First-principles data

Al2 Ga1 Te3 (C2/m) / r²SCAN / net spin moment: 0.00 μ_B/atom